DFT results

Compound & Symmetry & Case & Functional & Remark & Result \\
\hline
La$_{3}$CuAl$_{3}$Si$_{2}$ & P31m & Sb$_\text{Si}$ center, 1 in 6 & r2SCAN & - & density of states within about 0.4 eV of the Fermi level 0.412 states/eV per atom \\
Al2AsSb & Cm & Te substituting for Sb (site 2 of 3), 1 in 8 & PBEsol+D3(BJ) & doubtful & density of states within about 0.4 eV of the Fermi level 0.301 states/eV per atom \\
Ta3AlC & Cmcm & Hf substituting for Ta (15-fold site), 5.56% Hf & PBEsol & - & density of states within about 0.4 eV of the Fermi level 0.400 states/eV per atom \\
Ni$_{9}$ZnSi$_{2}$ & P4/mmm & V$_\text{Zn}^{×}$ center, 48-atom cell & r2SCAN+rVV10 & - & density of states within about 0.4 eV of the Fermi level 0.684 states/eV per atom; spin polarisation near the Fermi level -44.35 %; net spin moment of the cell 10.34 μB; largest spin moment on one atom 0.575 μB \\
Ba$_{4}$GeP & P4/mmm & As$_\text{P}$ center, 1 in 4 & HSE06 & - & density of states within about 0.4 eV of the Fermi level 0.465 states/eV per atom \\
Pt$_{6}$Ni$_{5}$Al & C2/m & Ir$_\text{Pt}$ center (next to 1 Al, 7 Ni and 4 Pt), 16.7% Ir & PBEsol+SOC & - & density of states within about 0.4 eV of the Fermi level 1.413 states/eV per atom; net spin moment of the cell 2.029 μB; largest spin moment on one atom 0.401 μB; largest orbital moment on one atom, in size 0.037 μB \\
Ag$_{2}$AsS$_{3}$ & Cm & Se$_\text{S}$ center (next to 2 Ag and 2 As), 1 in 15 & HSE06 & - & density of states within about 0.4 eV of the Fermi level 0.106 states/eV per atom \\
Ta$_{3}$Mo$_{5}$ & R3m & Ta$_\text{Mo}^{×}$ center (site 1 of 5), 32-atom cell & r2SCAN+SOC & - & density of states within about 0.4 eV of the Fermi level 0.584 states/eV per atom \\
LaIr & P6$_{3}$/mmc & - & PBEsol & - & density of states within about 0.4 eV of the Fermi level 0.448 states/eV per atom \\
FeAuSb4 & P21/c & - & MS0 & - & density of states within about 0.4 eV of the Fermi level 0.516 states/eV per atom \\
Ge$_{4}$Si$_{11}$C & Pm & - & HSE06 & - & density of states within about 0.4 eV of the Fermi level 0.032 states/eV per atom \\
CaMgSn & Pnma & - & r2SCAN & - & density of states within about 0.4 eV of the Fermi level 0.126 states/eV per atom \\
Si$_{5}$C$_{7}$ & Pmm2 & Si$_\text{C}^{×}$ center (site 6 of 7), 48-atom cell & r2SCAN-L & - & density of states within about 0.4 eV of the Fermi level 0.112 states/eV per atom \\
LaPd & P2$_{1}$/m & - & vdW-DF-C09 & - & density of states within about 0.4 eV of the Fermi level 0.773 states/eV per atom \\
ZrNi$_{4}$P$_{2}$ & P4$_{2}$/mnm & W$_\text{Zr}$ center, 1 in 4 & PBEsol & - & density of states within about 0.4 eV of the Fermi level 0.686 states/eV per atom \\
Ag2V3S6Se & P-62m & - & MS-PBEl & - & density of states within about 0.4 eV of the Fermi level 0.469 states/eV per atom \\
MnGaIn & Amm2 & - & PBEsol & - & density of states within about 0.4 eV of the Fermi level 0.600 states/eV per atom; spin polarisation near the Fermi level -5.90 %; shear modulus (Hill average) 55.35 GPa; Young's modulus (Hill average) 137.8 GPa; largest spin moment on one atom 1.935 μB; Poisson's ratio (Hill average) 0.245 \\
BaFeNiP$_{2}$ & Imm2 & K$_\text{Ba}$ center, 1 in 6 & PBEsol & - & density of states within about 0.4 eV of the Fermi level 0.645 states/eV per atom; net spin moment of the cell 0.000 μB; largest spin moment on one atom 1.040 μB \\
BaAu3Si & R3 & neutral Si vacancy, 35-atom cell & PBEsol & - & density of states within about 0.4 eV of the Fermi level 0.326 states/eV per atom \\
Ti4AlSiC2 & P-6m2 & - & PBEsol & - & density of states within about 0.4 eV of the Fermi level 0.388 states/eV per atom \\
HfZrN & P3m1 & O$_\text{N}$ center, 1 in 9 & PBEsol & - & density of states within about 0.4 eV of the Fermi level 0.726 states/eV per atom \\
TiIrCuAl & F-43m & - & r2SCAN+SOC & - & density of states within about 0.4 eV of the Fermi level 0.620 states/eV per atom \\
ScHf$_{2}$Co$_{4}$Si$_{4}$ & C2/m & - & AM05 & - & density of states within about 0.4 eV of the Fermi level 0.645 states/eV per atom \\
Nb$_{3}$W$_{2}$Mo$_{4}$ & P-3m1 & vanadium-for-Mo substitution (next to 4 Nb and 4 W), 1 in 16 & r2SCAN+SOC & - & density of states within about 0.4 eV of the Fermi level 0.533 states/eV per atom \\
WAl$_{12}$ & Im-3 & Cd$_\text{W}$ center, 1 in 4 & PBEsol & doubtful & density of states within about 0.4 eV of the Fermi level 0.300 states/eV per atom \\
MgCu5Ga2 & P4/mmm & - & r2SCAN+D3(BJ) & - & density of states within about 0.4 eV of the Fermi level 0.245 states/eV per atom \\
Pd$_{5}$Ag & C2/m & - & SG4 & - & density of states within about 0.4 eV of the Fermi level 1.474 states/eV per atom \\
BaCu$_{3}$In & I4mm & - & SCAN+rVV10 & - & density of states within about 0.4 eV of the Fermi level 0.444 states/eV per atom \\
SrCaAg & I4mm & V$_\text{Ca}^{×}$ center, 27-atom cell & r2SCAN & - & density of states within about 0.4 eV of the Fermi level 0.836 states/eV per atom \\
NbNi2 & I4/mmm & neutral Ni-on-Nb antisite, 27-atom cell & r2SCAN & - & density of states within about 0.4 eV of the Fermi level 0.686 states/eV per atom \\
Y$_{5}$Si$_{3}$ & Fmmm & - & PBEsol & - & density of states within about 0.4 eV of the Fermi level 1.094 states/eV per atom \\
BaIr$_{2}$Ga$_{9}$ & P6/mmm & - & r2SCAN & - & density of states within about 0.4 eV of the Fermi level 0.176 states/eV per atom \\